DFT results

[r²SCAN+SOC] CsNpF8 (space group #129): valence spin splitting = 0.00 meV, valence spin splitting coefficient α = 0.00 eV Å, conduction spin splitting = 0.00 meV, conduction spin splitting coefficient α = 0.00 eV Å
[r²SCAN+SOC] LiSrBi (space group #62): valence spin splitting = 0.00 meV, valence spin splitting coefficient α = 0.00 eV Å, conduction spin splitting = 0.00 meV, conduction spin splitting coefficient α = 0.00 eV Å